{"formula": "bare rutile TiO2(110)", "case": "etch step *Ti + *OH + HF(g) → *Ti-F + H2O(g) (HF turning OH into H2O; once the site has reacted with 1 HF), 1.15 nm² cell", "xc": "HSE06-D3(BJ)//r2SCAN+rVV10", "remark": "not checked against measurements; a better way to the gas may need less; sensitive to the slab's thickness", "energy to desorb the gaseous product [eV]": 1.64}
{"formula": "amorphous SiO2 surface with 4.1 OH nm⁻²", "case": "etch step (*O)2Si(OH)2 + HF(g) + HF(g) → (*O)SiF(OH)2 + *OH + HF(g) (HF breaking the Si-O back bond, with a second HF as the proton's relay), Si site with initial Si–O bond lengths of 1.60, 1.63, 1.64 and 1.64 Å, cell area 1.45 nm²", "xc": "RPBE//r2SCAN+rVV10", "remark": "not checked against measurements; a better way to the gas may need less; one patch of a glass that a learned potential made; one site of one small amorphous model; the surface is metastable, as it has a lower form", "energy to desorb the gaseous product [eV]": -0.07}
{"formula": "amorphous Si2N2O with 1.7 NH2, 3.4 OH and 3.4 NH per nm²", "case": "etch step (*NH)(*O)SiF2 + HF(g) + NH3(g) → (*NH)SiF3 + *OH + NH3(g) (HF breaking the Si-O back bond, with NH3 as the proton's relay; once the site has reacted with 1 HF), at the Si that starts bonded to F at 1.58, F at 1.60, O at 1.62 and N at 1.68 Å, whose 1.62 Å bond breaks, 1.18 nm² cell", "xc": "RPBE//r2SCAN+rVV10", "remark": "not checked against measurements; a better way to the gas may need less; its edge-sharing tetrahedra may be unusually reactive; one patch of a glass that a learned potential made; one site of one small amorphous model; the surface is metastable, as it has a lower form", "E_des of the gaseous product [eV]": -0.38}
{"formula": "F/NH-terminated β-Si3N4(0001) (6.0 F/nm², 6.0 NH/nm²)", "case": "etch step (*N)2(*NH)SiF + HF(g) + H2O(g) → (*N)(*NH)SiF2 + *NH + H2O(g) (HF breaking the Si-N back bond (to *N), with H2O as the proton's relay), cell area 1.50 nm²", "xc": "r2SCAN+rVV10", "remark": "not checked against measurements; a better way to the gas may need less", "E_des of the gaseous product [eV]": 0.47}
{"formula": "clean In0.5Ga0.5As(110)", "case": "etch step *AsH2 + *AsH → *As + AsH3(g) (AsH3 forming from AsH2 and a neighbouring AsH; once the site has reacted with 3 HBr), cell area 1.46 nm²", "xc": "HSE06-D3(BJ)//r2SCAN+rVV10", "remark": "not checked against measurements; a better way to the gas may need less; the alloy is an ordered stand-in; the product's form varies between like surfaces", "E_des of the gaseous product [eV]": 1.12}
{"formula": "(0001) surface of α-Al2O3, hydroxylated with 15.3 bridging OH per nm²", "case": "reaction O-Ta(NtBu)(NEt2)2* + H2O → O-Ta(NtBu)(NEt2)(OH)* + HNEt2 (co-reactant's ligand exchange; following O-H* + Ta(NtBu)(NEt2)3 → O-Ta(NtBu)(NEt2)2* + HNEt2; the grafted Ta is bonded to one O and two OH of the surface), cell area 1.37 nm²", "xc": "rev-vdW-DF2//r2SCAN+rVV10", "remark": "not checked against measurements; includes a rearrangement after desorption", "energy of desorption of the volatile reaction product [eV]": -0.30}